Computed values

According to DFT-PBEsol, orthorhombic K₂AgAu₂ (Immm) has a net magnetic moment of 0.00 μB per atom.
According to r²SCAN+U, tetragonal KCuO₂ (P4/mbm) has a net magnetic moment of 0.00 μB per atom.